Calculated properties

With DFT-HSE06, we obtain for Tl2TcCl4F2 in C2/m a computed energy band gap of 2.75 eV.

Calculations on Cs2LiPS4 in P-1 with DFT-HSE06 yield a computed energy band gap of 4.01 eV.

Calculations on trigonal CsZnPuCl6 in P312 with r2SCAN+rVV10 yield a computed energy band gap of 1.09 eV.

Calculations on rhombohedral K2AtCl in R-3m with r2SCAN+rVV10 yield a computed energy band gap of 3.54 eV.

Calculations on orthorhombic K5SbO4Br2 in Amm2 with DFT-HSE06 yield a computed energy band gap of 3.64 eV.

With DFT-r2SCAN, we obtain for NbW in P4/nmm a computed energy band gap of 0.00 eV.

Calculations on monoclinic TlLuBeF6 in P2_1/m with DFT-HSE06 yield a computed energy band gap of 6.65 eV.

Calculations on trigonal SrYInCl6 in P-31c with DFT-HSE06 yield a computed energy band gap of 4.42 eV.

Calculations on monoclinic ordered Sc0.25Ga0.75N in Cm with DFT-HSE06 yield a computed energy band gap of 3.39 eV.

With DFT-HSE06, we obtain for rhombohedral K3CdIn3Br8 in R-3m a computed energy band gap of 3.52 eV.

Calculations on rhombohedral Ca2DyUO6 in R3 with DFT-HSE06 (remark: 4f levels left out) yield a computed energy band gap of 4.05 eV.

With DFT-HSE06, we obtain for monoclinic C8H6AgN3 in P2_1/c a computed energy band gap of 3.13 eV.

With DFT-HSE06, we obtain for NaTlCa2F8 in Pmmm a computed energy band gap of 4.31 eV.

With DFT-HSE06, we obtain for monoclinic IrH2Cl6 in C2/c a computed energy band gap of 1.39 eV.

Calculations on triclinic V9Sb7O32 in P-1 with r2SCAN+U yield a computed energy band gap of 0.32 eV.

Calculations on CeMn2UO8 in I-4 with DFT-HSE06 yield a computed energy band gap of 1.84 eV.

With r2SCAN+U, we obtain for orthorhombic La3MnO6 in Cmc2_1 a computed energy band gap of 0.97 eV.

Calculations on tetragonal K3IO5 in P4/nmm with DFT-HSE06 yield a computed energy band gap of 3.26 eV.

Calculations on cubic MnAu7 in Fm-3m with DFT-HSE06 yield a computed energy band gap of 0.00 eV.

With DFT-r2SCAN, we obtain for Ni5RuGa6 in Cmmm a computed energy band gap of 0.00 eV.

Calculations on hexagonal HfAgGa in P-6m2 with DFT-HSE06 yield a computed energy band gap of 0.00 eV.

With DFT-HSE06, we obtain for tetragonal LaFeCoSi2 in I-4m2 a computed energy band gap of 0.00 eV.

With DFT-HSE06, we obtain for rhombohedral NaAg2ScBr6 in R3 a computed energy band gap of 3.57 eV.

With DFT-HSE06, we obtain for cubic KAg3ZrS4 in P-43m a computed energy band gap of 2.43 eV.

Calculations on trigonal BaGaBi in P3m1 with DFT-HSE06 yield a computed energy band gap of 0.41 eV.

Calculations on tetragonal ScNi2Sn3 in I4/mmm with DFT-r2SCAN yield a computed energy band gap of 0.00 eV.

With DFT-HSE06, we obtain for SnHSe2 in Pm a computed energy band gap of 0.43 eV.

Calculations on orthorhombic NaCuSe2 in Pnnm with DFT-r2SCAN yield a computed energy band gap of 0.70 eV.

Calculations on Cs3KSe2 in P-4m2 with DFT-HSE06 yield a computed energy band gap of 2.58 eV.

With DFT-HSE06, we obtain for orthorhombic SrY2TiN4 in Cmcm a computed energy band gap of 2.31 eV.

Calculations on tetragonal ZrNi2Pt in I-4m2 with DFT-r2SCAN yield a computed energy band gap of 0.00 eV.

With DFT-HSE06, we obtain for monoclinic LiMnIn4S8 in Cm a computed energy band gap of 0.67 eV.